DFT results

Cd$_3$Y [Fm$\bar{3}$m, no. 225] / r2SCAN meta-GGA / density of states within about 0.2 eV of the Fermi level 0.307 states/eV per atom / mean Fermi velocity 8.736 10⁵ m/s / shear modulus (Hill average) 25.27 GPa / Young's modulus (Hill average) 67.13 GPa / elastic constant C11 83.09 GPa / elastic constant C12 56.14 GPa
MoTe$_4$V, nanosheet / DFT-LDA / density of states within about 0.2 eV of the Fermi level 0.677 states/eV per atom
B27 SiTi, +2% strain applied along the [001] axis / r2SCAN meta-GGA / density of states within about 0.2 eV of the Fermi level 0.295 states/eV per atom / energy relative to the unstrained cell 5.247 meV/atom / uniaxial stress, positive in tension 5.512 GPa
PtSe$_4$Sn [P$\bar{3}$m1, no. 164] / PBE+D3(BJ) / density of states within about 0.2 eV of the Fermi level 0.168 states/eV per atom
HfS$_4$V, nanosheet / DFT (PBEsol) / density of states within about 0.2 eV of the Fermi level 0.469 states/eV per atom / spin polarisation near the Fermi level 80.33 % / largest spin moment on one atom 0.962 μB
HfTi2TaN4 [P2/m] / DFT-LDA / density of states within about 0.2 eV of the Fermi level 0.432 states/eV per atom
CoRuSi$_4$ [R$\bar{3}$m, no. 166] / RPBE / density of states within about 0.2 eV of the Fermi level 0.354 states/eV per atom
NNb [P6$_3$mc, no. 186] / r2SCAN+rVV10 / density of states within about 0.2 eV of the Fermi level 0.255 states/eV per atom / mean Fermi velocity 3.198 10⁵ m/s
Ag$_3$As [Pmm2, no. 25] / r2SCAN meta-GGA / density of states within about 0.2 eV of the Fermi level 0.282 states/eV per atom
N$_4$Ta$_3$W [Imm2, no. 44] / r2SCAN meta-GGA / density of states within about 0.2 eV of the Fermi level 0.276 states/eV per atom
AlNb$_2$ [P6$_3$/mmc, no. 194] / r2SCAN+rVV10 / density of states within about 0.2 eV of the Fermi level 0.672 states/eV per atom
HfWN2 [P-6m2], +2.4% biaxial strain in the (0001) plane / r2SCAN meta-GGA / density of states within about 0.2 eV of the Fermi level 0.322 states/eV per atom / mean Fermi velocity 2.938 10⁵ m/s / energy relative to the unstrained cell 22.14 meV/atom / mean in-plane stress, positive in tension 13.20 GPa
monoclinic BaBiO$_3$ [C2/m, no. 12], +3% equibiaxial strain in (100) / DFT (PBEsol) / density of states within about 0.2 eV of the Fermi level 0.037 states/eV per atom
Co$_2$LiSn [Fm$\bar{3}$m, no. 225] / DFT (PBEsol) (remark: doubtful: the average over energy may be far from the value at the Fermi level itself, and can even change the other way) / density of states within about 0.2 eV of the Fermi level 0.769 states/eV per atom
Fe3Co3Pt2 [Pmmm] / r2SCAN meta-GGA / density of states within about 0.2 eV of the Fermi level 0.690 states/eV per atom / spin polarisation near the Fermi level -61.24 % / largest spin moment on one atom 3.064 μB
Al$_4$C$_2$Ge [R3m, no. 160] / DFT-LDA / density of states within about 0.2 eV of the Fermi level 0.265 states/eV per atom
Co$_2$MnPt [Pmm2, no. 25] / DFT-LDA / density of states within about 0.2 eV of the Fermi level 1.560 states/eV per atom / mean Fermi velocity 1.845 10⁵ m/s / spin polarisation near the Fermi level 11.20 % / largest spin moment on one atom 2.858 μB
N$_2$NbZr [P$\bar{6}$m2, no. 187], +4.5% strain applied along the [11$\bar{2}$0] axis / r2SCAN meta-GGA / density of states within about 0.2 eV of the Fermi level 0.426 states/eV per atom / mean Fermi velocity 4.205 10⁵ m/s / energy relative to the unstrained cell 30.29 meV/atom / uniaxial stress, positive in tension 18.44 GPa
LaMnZn$_2$ [P4/mmm, no. 123] / DFT (PBEsol) / density of states within about 0.2 eV of the Fermi level 0.776 states/eV per atom / mean Fermi velocity 3.715 10⁵ m/s / spin polarisation near the Fermi level -14.32 % / largest spin moment on one atom 3.359 μB
BCo [Pnma, no. 62], +1% strain applied along the [100] axis / DFT (PBEsol) (remark: doubtful) / density of states within about 0.2 eV of the Fermi level 0.200 states/eV per atom
1T-CrSe$_2$ / rev-vdW-DF2 / density of states within about 0.2 eV of the Fermi level 0.578 states/eV per atom / mean Fermi velocity 3.725 10⁵ m/s / spin polarisation near the Fermi level 71.04 % / largest spin moment on one atom 2.480 μB
CoNiO$_2$ [P4/mmm, no. 123] / r2SCAN meta-GGA (remark: not the ground state) / density of states within about 0.2 eV of the Fermi level 0.374 states/eV per atom / mean Fermi velocity 1.932 10⁵ m/s / spin polarisation near the Fermi level -36.54 % / largest spin moment on one atom 2.549 μB
YAg3Si2 [P6/mmm] / DFT (PBE) / density of states within about 0.2 eV of the Fermi level 0.434 states/eV per atom
Co3Ni4Cu3 [P3m1], +2% biaxial strain in the (0001) plane, other dimensions held / r2SCAN meta-GGA / density of states within about 0.2 eV of the Fermi level 0.771 states/eV per atom / spin polarisation near the Fermi level -59.69 % / largest spin moment on one atom 2.042 μB / energy relative to the unstrained cell 13.25 meV/atom / mean in-plane stress, positive in tension 9.124 GPa
S$_4$SnTi, nanosheet, uniaxially strained by -1.5% along a shortest lattice vector / revPBE / density of states within about 0.2 eV of the Fermi level 0.121 states/eV per atom
CuO$_4$Sn$_3$ [P4mm, no. 99] / DFT-LDA / density of states within about 0.2 eV of the Fermi level 0.212 states/eV per atom
Hf$_3$Mo$_2$N$_5$ [Immm, no. 71], cell parameters taken from Hf$_3$Ti$_2$N$_5$ / PW91 / density of states within about 0.2 eV of the Fermi level 0.436 states/eV per atom
IrPt$_3$Si$_4$ [Pm, no. 6] / revPBE+SOC / density of states within about 0.2 eV of the Fermi level 0.254 states/eV per atom
beta-brass (CuZn) / DFT-LDA / density of states within about 0.2 eV of the Fermi level 0.237 states/eV per atom / mean Fermi velocity 13.74 10⁵ m/s
Bi$_2$GaTl [P4/mmm, no. 123] / DFT (PBE) (remark: doubtful: the k-mesh, or the interpolation on it, may be too coarse) / density of states within about 0.2 eV of the Fermi level 0.479 states/eV per atom / mean Fermi velocity 6.984 10⁵ m/s
CNTaW [R3m, no. 160], +1.5% strain applied along the [0001] axis / DFT (PBEsol) / density of states within about 0.2 eV of the Fermi level 0.310 states/eV per atom / mean Fermi velocity 6.764 10⁵ m/s / energy relative to the unstrained cell 2.267 meV/atom / uniaxial stress, positive in tension 4.619 GPa
CdIn2SnSb4 [Cm] / DFT-LDA (remark: doubtful) / density of states within about 0.2 eV of the Fermi level 0.055 states/eV per atom